Simulation summary

When C2H11N9O8 (Cc) is calculated with r2SCAN+rVV10 shifted to the HSE06 gap, the energy at which direct absorption first reaches 1 per micrometre is 4.71 eV, the calculated absorption onset energy minus bandgap is 0.03 eV, the energy at which direct absorption first reaches 10 per micrometre is 5.02 eV, the optical absorption coefficient for vertical transitions at a wavelength of 589 nm is 0.00 per μm and the maximum theoretical PV efficiency for a 0.5-micrometer-thick absorber (direct absorption only) is 0.0 %.
When SrCaNi2As2 (P-3m1) is calculated with DFT (r2SCAN), the arsenic electric field gradient (Vzz) is -0.41 ×10²¹ V/m², the η of the EFG at As is 0.00, the abs(CQ) for As is 3.11 MHz and the highest pure quadrupole resonance frequency of arsenic is 1.55 MHz.
We ran DFT (r2SCAN) on KSH (P2_1/m) and found that its ΔE_hull is 0.0 meV per atom, its cohesion energy is 2.96 eV atom⁻¹ and its volumetric mass density is 1.73 g/cm^3. As measured, KSH (B22, R-3m) has a density of 1.71 g/cm³.
We ran r2SCAN+U on PaNp2O6 (Immm) and found that its free-carrier plasma frequency is 1.19 eV, its rms Fermi velocity ⟨v_F²⟩^(1/2) is 1.65 ×10⁵ m/s, its ρλ is 58.9 ×10⁻¹⁶ Ω m², its minimum plasma frequency is 0.02 eV, its plasma frequency along the direction where it is highest is 1.96 eV and its ρλ along the most favorable axis is 21.4 ×10⁻¹⁶ Ω m².
We ran r2SCAN+rVV10 on C40H16Br2N8O2 (C2) and found that its n(N 2p) per atom summed over filled states is 3.4, its occupied N 2p band center relative to the valence band maximum is -4.43 eV, its n(Br 4p) per atom summed over filled states is 5.0 and its occupied Br 4p band center relative to the valence band maximum is -2.79 eV.
When Ba2NiCu2 (R-3m) is calculated with r2SCAN+rVV10, the volumetric mass density is 5.51 g/cm^3.
We ran DFT (r2SCAN) on Fe4AlGe (C2/m) and found that its DOS(EF) is 0.42 per eV per atom.
When α-Tm2Si2O7 is calculated with r2SCAN shifted to the HSE06 gap, the 589 nm refractive index for polarization 36° off the c-axis is 1.77, the index of refraction at 17° to the b-axis for a wavelength of 589 nm is 1.78 and the index of refraction at 39° to the a-axis for a wavelength of 589 nm is 1.80.
We ran r2SCAN+rVV10 on (H3O)NO3 (Pna2_1) and found that its formation enthalpy is -0.7 eV atom⁻¹.
We ran DFT (r2SCAN) on Fe3Rh3Pt2 (Pmmm) and found that its closest Fe–Rh contact distance is 2.61 Å, its closest Fe–Pt contact distance is 2.63 Å and its closest Rh–Pt contact distance is 2.70 Å.
When V2NiAl (P4/mmm) is calculated with DFT (r2SCAN), the absorption cross section per unit volume of a small sphere in water from 400 to 700 nm is 12 μm²/μm³ and the absorption cross section per unit volume of a small sphere in water from 700 to 1350 nm is 5.6 μm²/μm³.
We ran DFT (r2SCAN) on Zr2CoPdZn (P2_1/m) and found that its net magnetization is 0.0 Bohr magnetons per atom.
We ran r2SCAN+rVV10 on Rb3MnS3 (P2_1/c) and found that its Bader partial charge averaged over Rb sites is 0.80 e, its Bader partial charge averaged over Mn sites is 1.20 e and its Bader partial charge averaged over S sites is -1.20 e.
We ran hybrid DFT (HSE06) on AgBiFe2O6(O2) (P1) and found that its max. abs. magnetic moment per Fe atom (within atomic spheres) is 3.86 Bohr magnetons and its max. abs. magnetic moment per O atom (within atomic spheres) is 0.35 Bohr magnetons.
We ran DFT (r2SCAN) on W4Al11 (P-1) and found that its absorption cross section per unit volume of a small sphere in water from 400 to 700 nm is 8.8 μm²/μm³ and its absorption cross section per unit volume of a small sphere in water from 700 to 1350 nm is 3.8 μm²/μm³.
When LiYb(CO3)2 (C2/c) is calculated with DFT (r2SCAN), the atomic volume is 10 Å³ per atom.